First-principles data

According to SOGGA11, a neutral missing Mo atom (site 5 of 5) in Mo12 Pt1 Si3 in No. 47 (supercell of 32 atoms) has an electronic DOS in a window of about ±0.4 eV centered on the Fermi energy of 0.633 states/eV per atom.
According to LDA, a (11-20) film of KCuTe (about 11 Å thick (on the ordered crystal's own axes), with Na for the outermost K) has an electron affinity χ of 3.20 eV.
According to PBEsol, the (110) surface of Hg2InSe in C2/m (3.9 Å film) has a mean nearest-neighbor separation of 2.752 Å, a film thickness measured between the outermost atomic centers of 3.680 Å and a minimum distance between any two atoms of 2.641 Å.
According to HSE06, Au substituting for Pd in Hf2PdAg3 in P4mm (1 in 4) (remark: doubtful: it includes the strain energy of another functional's geometry) has a substitution energy of 0.68 eV.
At the optB88-vdW level, a Ga dopant on a B site in B1 Pd2 in No. 58 (sublattice concentration 1/8) (remark: doubtful: it includes the strain energy of another functional's geometry) shows a substitution energy of 0.42 eV.
At the PBEsol level, ordered Mg0.25Cd0.25Hg0.5S in No. 121 shows an effective mass of electrons of 0.10 mₑ.
According to PBEsol, the (11-20) surface of CoAu2AgIn in P3m1 (4.3 Å film) (remark: doubtful: the cells may differ in a second way, such as a distortion that only some of them made, so their differences needn't come from the stated change) has an E_surf of 0.93 J m⁻².
At the PET-OMAD-S (machine-learned potential) level, ordered LaYAl1.5Ga0.5 in No. 115 shows an incompressibility of 58 GPa.
According to r2SCAN+D3(BJ), neutral antisite As on the Se sublattice in As1 Li1 S1 Se1 in No. 6 (supercell of 48 atoms) has a theoretical largest spacing between adjacent energy levels near the Fermi level of 0.369 eV and a theoretical HOMO-LUMO gap of 0.000 eV.
According to optB88-vdW, the (110) surface of MgTi2Nb in P4/mmm (9.3 Å film) has a work function Φ of 4.37 eV.
According to HSE06+D3(BJ), a neutral missing S atom (site 2 of 8) in Mo2 S8 Ti1 W1 in No. 156 (supercell of 36 atoms) has an electronic DOS in a window of about ±0.4 eV centered on the Fermi energy of 0.108 states/eV per atom.
At the r2SCAN-L level, a Ge dopant on a Mo site (6-fold site) in B2 Mo3 in No. 127 (x_Ge = 4.17%) shows an electronic DOS in a window of about ±0.4 eV centered on the Fermi energy of 0.519 states/eV per atom.
According to PBEsol, a Fe dopant on a Si site in alpha-quartz SiO2 (sublattice concentration 1/9) has a net μ_spin per cell of 4 μB and a maximum local spin moment of 2.878 μB.
At the rVV10 level, S2 Se4 Sn2 Zr1 in No. 8 (remark: doubtful: the gap is so narrow that the bands may be crossed or inverted) shows a theoretical energy band gap of 0.06 eV.
At the r2SCAN level, F8 Sr1 Y2 in No. 5 shows an E_form of -4.38 eV per atom.
According to r2SCAN, a (001) film of CoNi (about 8 Å thick ({10-11} on the underlying hexagonal axes), with Fe for the outermost Co) has a total magnetic moment per atom of 1.54 μB per atom.
According to PBEsol, a neutral missing O atom (site 4 of 4) in La1 Na1 Ni1 O6 W1 in No. 11 (supercell of 40 atoms) has a maximum local spin moment of 1.475 μB.
At the PBEsol level, Cd1 Hg2 S1 Se2 in No. 36 shows a lowest zone-center optical phonon frequency (negative if imaginary) of 22.45 1/cm.
According to rVV10, a freestanding sheet of ordered W0.5Mo0.5STe in No. 10 (3 layers thick) (remark: doubtful) has an ionization potential of 3.85 eV.
According to HSE06, C substituting for N (site 2 of 6) in Zr4TiNbN6 in P3m1 (1 in 24) (remark: doubtful: the cells may differ in a second way, such as a distortion that only some of them made, so their differences needn't come from the stated change) has an electronic DOS in a window of about ±0.4 eV centered on the Fermi energy of 0.296 states/eV per atom.
According to r2SCAN, the (100) surface of RbCa2Cl5 in Immm (10.5 Å film) has an E_surf of 0.34 J m⁻².
At the LAK level, a neutral missing Ti atom in K2 S3 Ti1 in No. 15 (supercell of 24 atoms) shows a theoretical largest spacing between adjacent energy levels near the Fermi level of 1.964 eV and a theoretical HOMO-LUMO gap of 1.964 eV.
According to HSE06, ordered Ba0.5Sr0.5Cd2 in No. 216 has an electronic DOS in a window of about ±0.4 eV centered on the Fermi energy of 0.609 states/eV per atom.
At the r2SCAN level, a (001) slab of As1 Ti2 in No. 62 (12.2 Å thick film) shows a theoretical energy band gap of 0.00 eV.